DFT results

1. Na2W2O5N(001) surface (P4/mmm, #123): r²SCAN surface energy γ 0.9 J m⁻²
2. wurtzite-derived beryllium silicon nitride(210) surface: r²SCAN+rVV10 surface energy γ 2.9 J m⁻²
3. cadmium tin phosphide chalcopyrite(103) surface: r²SCAN surface energy γ 0.7 J m⁻²
4. AgZnF5(010) surface (C2/c, #15): r²SCAN surface energy γ 0.4 J m⁻²
5. Au2Hg (Immm), (010) surface: r²SCAN+rVV10 surface energy γ 1.0 J m⁻²
6. Ba6Mg23Si(100) surface (Fm-3m, #225), another cut: r²SCAN surface energy γ 0.6 J m⁻²
7. CaCu2Ga8(100) surface (I4/mmm, #139): r²SCAN surface energy γ 0.9 J m⁻²
8. Fe2NiPd(001) surface (P4/mmm, #123): r²SCAN surface energy γ 2.2 J m⁻²
9. Mg2Cu2SnGe(201) surface (P-4m2, #115): r²SCAN+rVV10 surface energy γ 1.2 J m⁻²
10. Zr4S5(101) surface (C2/m, #12): r²SCAN surface energy γ 0.7 J m⁻²
11. NaSbSeS(110) surface (Cc, #9): r²SCAN+rVV10 surface energy γ 0.3 J m⁻²
12. V2Mn5Co2Ga3(110) surface (Immm, #71): r²SCAN surface energy γ 2.0 J m⁻²